Simulation summary

Compound, Symmetry, Method, Formation energy [eV per atom], experiment
orthorhombic LaO₃Sc, -, r2SCAN, -3.83, -
Ba₂GaSe₄, "P2₁/c, #14", optB88-vdW, -1.52, -
calcite-type BFeO₃, "R3̄c, #167", r2SCAN, -2.11, -
SrFe2As2, I4/mmm, B3LYP, -0.68, -
CsCl-type TmCd, Pm-3m, PBEsol, -0.34, -
Li₂O₆TeW, "P2₁/c, #14", LDA, -2.15, -
ThCr2Si2-type As₂LaPd₂, -, RPBE, -0.86, -
TeTl₂, "C2/c, #15", "MACE-MPA-0 (a learned potential that was trained on PBE), at its own relaxed structure and not DFT's", -0.32, formation enthalpy = -92 kJ/mol (298 K)